{"compound": "glaserite-type Rb₃NaRu₂O₈", "system": "Va_Rb⁰ defect (6-fold site), 42-atom cell, from the pure elements", "method": "N12", "remark": "doubtful: it includes the strain energy of another functional's geometry", "defect formation energy [eV]": 2.91}
{"compound": "Ba₂ZnAsSb", "space_group": "P2₁/m", "method": "HISS", "calculated band gap [eV]": 1.12}